orthorhombic Bi2HgRa2 (#36) by r2SCAN+rVV10 → E_f -0.81 eV/atom